Calculated properties

| Compound | Space group | Functional | Remark | ΔHf [eV atom⁻¹] |
|---|---|---|---|---|
| Sr2Sb2O2S3 | C2/m | r²SCAN | - | -1.73 |
| GaAl4AsSb4 | Imm2 | vdW-DF3-opt2 | doubtful: it includes the strain energy of another functional's geometry | -0.21 |
| FeCoSi | Pnma | PET-OMat-S (machine-learned potential) | - | -0.40 |
| NbMoAs2 | Pc | r2SCAN+SOC | - | -0.51 |
| PbSb2O6-type calcium metaantimonate | - | HSE | - | -1.96 |
| KInS | Cmcm | PET-OMAD-S (machine-learned potential) | - | -0.78 |
| SnGeSSe3 | Cm | r2SCAN+D3(BJ) | - | -0.32 |
| RuCuAl2 | Fm-3m | GGA-PBEsol | - | -0.43 |